## TiNbSi4 in F222, no. 22
DFT-PBEsol results
formation enthalpy: -0.67 eV/atom